Calculated properties

Task: estimate the HSE06 hybrid DFT result for the TiBrCl(100) surface (space group #129) (t<sub>film</sub> = 11.5 Å).
Answer: net spin moment 0.67 μB per atom

Task: estimate the GGA-PBEsol result for the Zn<sub>2</sub>SSe(10-10) surface (space group #186) (t<sub>film</sub> = 16.8 Å).
Answer: avg. NN distance r<sub>NN</sub> 2.318 angstrom, geometric slab thickness excluding atomic radii 16.43 angstrom and smallest interatomic separation 2.238 angstrom